Calculated properties

polar orthorhombic (Pca21) ZrO2 with La on 6.25% of the cation sites and Mo on 3.12% of the cation sites, stress-free, one quasi-random Zr29La2MoO64 cell, uniform polarization reversal through the tetragonal structure by r2SCAN+rVV10 (remark: this method missed its lab check; real films switch at far lower fields) => intrinsic coercive field from max. dE/dP along the path, forward switching 7.0 MV/cm, ideal coercive field from the steepest point of the switching energy profile, backward 7.9 MV/cm
gallium interstitial in amorphous Ti35Al15N50, relaxed from the largest voids, mean over sites by r²SCAN (remark: not checked against measurements; a learned potential made the glass) => insertion energy relative to bulk Ga 1.56 eV
V_O+H near the SiO2/relaxed Si0.25Ge0.75(001) interface, 0.0 Å into the amorphous SiO2 from interface 1 by HSE06 (remark: one site in one model; a metastable level; this method missed its lab check) => ε(+1/0) − E_VBM, Si0.25Ge0.75 0.53 eV, ε(0/-1) − E_VBM, Si0.25Ge0.75 0.10 eV
bcc Mo Σ13(510)[001] symmetric tilt GB with Mg solute, substituting for Mo, 3.95 solute atoms per nm² by r2SCAN + Landauer transport (remark: this method missed its lab check on pure metals' clean boundaries; may not be converged) => excess specific resistance relative to the clean boundary 0.413 fΩ m², specific resistance 1.00 fΩ m², 1 − T̄ (T̄ = mean electron transmission probability) 55.3 %, Landauer conductance per unit area 0.5527 ×10¹⁵ S/m²
amorphous oxide with a metal composition of In:Ga:Zn = 1:4:1, O atom (bonded to 3 Ga; 2.69 Å from the defect) at an O vacancy holding one H (charge +1; as H on metal; the missing O was bonded to 1 In, 2 Ga and 1 Zn; nearest metals Ga at 1.8 Å, Zn at 2.1 Å, Ga at 2.3 Å, In at 2.4 Å and Ga at 3.5 Å) by LAK on r2SCAN geometries (remark: such values missed their lab check; a learned potential made the glass) => ¹⁷O QCC (C_Q) 4.53 MHz
bare monoclinic WO3(001), reaction InMe3 → InMe2* + Me* (dissociative adsorption), 1.08 nm² cell by RPBE//r2SCAN+rVV10 (remark: not checked against measurements; charge probably enters the slab's conduction band, so it's sensitive to the k-mesh and method) => reaction energy at the most stable site found, from separated reactants to product -0.25 eV
interstitial H in amorphous Sn-Zn-O with an Sn/Zn atomic ratio of 1/2 by DD-PBE0 (remark: a learned potential made the glass; not checked against measurements; leaves out levels buried in the valence band; some of its traps are shallow in r2SCAN, and may ionise in a larger cell) => σ(εKS) of the filled defect level over sites, charge -1, OH group with two trapped electrons nearby 0.39 eV
reaction 3 Ni(EtCp)2(g) + 11/2 AlCl3(g) → Ni3Al(s) + 9/2 AlCl(g) + 21 C2H2(g) + 12 HCl(g) by ωB97M-V with measured sublimation enthalpies and rev-vdW-DF2's formation energy of the solid (remark: this method missed its lab check) => enthalpy change of the reaction at 298 K 61.74 eV
4H-SiC(0001) with a single hydrogen atom chemisorbed on each first-layer Si atom, etch step (*C)3Si• + CF3I(g) → (*C)3SiI + CF3(g) (the dangling bond taking I from CF3I), 0.98 nm² cell by r2SCAN+rVV10 (remark: on the hexagonally stacked one of this polytype's two terraces) => change in supercell dipole along the outward surface normal, from the pre-reaction surface to the post-reaction surface free of gaseous products -0.06 e Å
water attack on Si(OH)3-OH with Si–O bond rupture under aqueous conditions, 6 further explicit waters, in pure water, associative path by r2SCAN-D4/SMD//B3LYP-D4 (remark: this method missed its lab check) => overall free-energy barrier ΔG‡ (25 °C, largest climb from the reactants or any earlier minimum) 63.5 kJ/mol, log10 of the per-bond transition state theory rate in s⁻¹ at 25 °C in pure H2O 1.7
gaseous Fe(chd)(CO)3⁺, doublet, cation of: tricarbonyl(1,3-cyclohexadiene)iron by B2GP-PLYP-D3(BJ)//ωB97X-D3(BJ) => electronic spin-state splitting E_quartet − E_doublet 1.25 eV
bare Au(111), ordered monolayer of the carboxylic acid C12H25NO2 (R-COOH → RCOO* + ½ H2, R = 11-aminoundecyl) by optB88-vdW on rev-vdW-DF2 geometries (remark: not checked against measurements; without the herringbone reconstruction; a small difference, which magnifies errors) => grafting energy per additional molecule between grafting densities of 3.92 and 4.58 nm⁻² (negative = favourable) -1.3 eV, grafting energy per additional molecule between grafting densities of 4.58 and 5.49 nm⁻² (negative = favourable) -1.9 eV